triclinic CuPdF₆ (P1̄) / DFT-r2SCAN / calculated density 4.96 g/cm^3 / energy relative to competing phases -51 meV atom⁻¹ / cohesive energy E_c 3.27 eV/atom
rhombohedral Ni₃BeSi₄ (R3̄m) / DFT-r2SCAN / calculated density 5.22 g/cm^3 / energy relative to competing phases -6 meV atom⁻¹ / cohesive energy E_c 4.99 eV/atom / density of states at the Fermi level 0.17 per eV per atom
rhombohedral CsBaF₃ (R3̄) / DFT-r2SCAN / calculated density 4.14 g/cm^3 / energy relative to competing phases 78 meV atom⁻¹ / cohesive energy E_c 4.65 eV/atom
FeBr3 (R-3) / r2SCAN+U / calculated density 4.18 g/cm^3 / energy relative to competing phases -32 meV atom⁻¹ [experiment: density = 4.5 g/cm³ (hexagonal)]
tetragonal MnO(SO₄) (P4/n) / r2SCAN+U / calculated density 3.93 g/cm^3
orthorhombic CaAgAl (Pnma) / DFT-r2SCAN / calculated density 4.38 g/cm^3 / energy relative to competing phases 2 meV atom⁻¹ / cohesive energy E_c 3.19 eV/atom / density of states at the Fermi level 0.32 per eV per atom
monoclinic MgCrO₂ (C2/m) / r2SCAN+U / calculated density 4.41 g/cm^3 / energy relative to competing phases 141 meV atom⁻¹
tetragonal CsCuO (I4/mmm) / DFT-r2SCAN / calculated density 4.80 g/cm^3 / energy relative to competing phases -55 meV atom⁻¹ / cohesive energy E_c 3.54 eV/atom
perovskite calcium zirconium sulfide / DFT-r2SCAN / calculated density 3.39 g/cm^3 / energy relative to competing phases 25 meV atom⁻¹ / cohesive energy E_c 5.36 eV/atom
orthorhombic Rb₂LiCuCl₆ (Pnnm) / r2SCAN+rVV10 / calculated density 3.14 g/cm^3 / energy relative to competing phases -3 meV atom⁻¹ / cohesive energy E_c 3.17 eV/atom
cubic Tl₆VI₈ (Fm3̄m) / r2SCAN+U+rVV10 / calculated density 5.84 g/cm^3 / energy relative to competing phases 56 meV atom⁻¹
monoclinic Cs₂Hg₂I₅Br (C2) / DFT-r2SCAN / calculated density 4.87 g/cm^3 / energy relative to competing phases 4 meV atom⁻¹ / cohesive energy E_c 1.99 eV/atom